Simulation summary

B<sub>2</sub>PN (Amm2, No. 38) | r²SCAN+rVV10 (remark: doubtful: the cell and its end members may not have kept one structure) | excess enthalpy over a mechanical mixture of Fmm2 BN and Fmm2 BP: 426.7 meV atom⁻¹